First-principles data

DD-PBE0 on HSE06 geometries run on theta-Al₂O₃, H–H complex (Hᵢ–Hᵢ), charge -1, spin 1/2, about C1 symmetry, nucleus: Al with 4 O at 1.76 to 1.83 Å and 1 H at 2.00 Å, 2.0 Å from the atom with the most spin (remark: this charge is never the stable one) finished: quadrupole coupling constant C_Q(²⁷Al) = 6.04 MHz, ∫(ρ↑ − ρ↓) dV over the atom's Voronoi cell = 0.032 electrons
DD-PBE0 on HSE06 geometries run on wurtzite AlN (P63mc), Y on Al's site, charge +1, spin 1/2, about Cs symmetry, nucleus: Al with 4 N at 1.87 to 1.90 Å, 4.53 Å from the atom with the most spin, mean of 2 alike finished: quadrupole coupling constant C_Q(²⁷Al) = -2.77 MHz, ∫(ρ↑ − ρ↓) dV over the atom's Voronoi cell = 0.005 electrons